DFT results

At the HSE06 on r2SCAN+rVV10 geometries level, the P42/nmc tetragonal polymorph of ZrO<sub>2</sub> with 1.56% of the anion sites substituted by N and 1.56% by F (stress-free, Zr32O62NF cell) (remark: not checked against measurements) shows a highest occupied state relative to that of the ferroelectric Pca2_1 phase (anion alignment) of 0.01 eV and a conduction-band-minimum shift from the polar Pca21 phase's value, anion-aligned of -0.01 eV.

According to HSE06 on r2SCAN+rVV10 geometries, antipolar orthorhombic Pbca HfO<sub>2</sub> with cation fractions of 6.25% lanthanum and 6.25% vanadium (stress-free, one quasi-random Hf28La2V2O64 cell) (remark: not checked against measurements) has a highest occupied state relative to that of the ferroelectric Pca2_1 phase (anion alignment) of 0.04 eV and a conduction-band-minimum shift from the polar Pca21 phase's value, anion-aligned of -0.28 eV.

At the HSE06 on r2SCAN+rVV10 geometries level, antipolar orthorhombic Pbca Hf<sub>0.5</sub>Zr<sub>0.5</sub>O<sub>2</sub> with cation fractions of 6.25% magnesium and 12.5% niobium (stress-free, one quasi-random Hf13Zr13Nb4Mg2O64 cell) (remark: not checked against measurements) shows a highest occupied state relative to that of the ferroelectric Pca2_1 phase (anion alignment) of 0.08 eV and a conduction-band-minimum shift from the polar Pca21 phase's value, anion-aligned of -0.13 eV.

At the HSE06 on r2SCAN+rVV10 geometries level, (Sc, V) co-doped monoclinic HfO<sub>2</sub> (P21/c) with 6.25% Sc and 6.25% V on the cation sites (stress-free, one quasi-random Hf28Sc2V2O64 cell) (remark: not checked against measurements) shows a highest occupied state relative to that of the ferroelectric Pca2_1 phase (anion alignment) of 0.06 eV and a conduction-band-minimum shift from the polar Pca21 phase's value, anion-aligned of 0.05 eV.

At the HSE06 on r2SCAN+rVV10 geometries level, tetragonal (P42/nmc) ZrO2 with V on 6.25% of the cation sites and N on 3.12% of the anion sites (stress-free, one quasi-random Zr30V2O62N2 cell) (remark: not checked against measurements) shows a highest occupied state relative to that of the ferroelectric Pca2_1 phase (anion alignment) of -0.03 eV and a conduction-band-minimum shift from the polar Pca21 phase's value, anion-aligned of 0.29 eV.

At the HSE06 on r2SCAN+rVV10 geometries level, antipolar orthorhombic (Pbca) ZrO2 with Sc on 12.5% of the cation sites and W on 6.25% of the cation sites (stress-free, one quasi-random Zr26Sc4W2O64 cell) (remark: not checked against measurements) shows a highest occupied state relative to that of the ferroelectric Pca2_1 phase (anion alignment) of -0.11 eV and a conduction-band-minimum shift from the polar Pca21 phase's value, anion-aligned of -0.12 eV.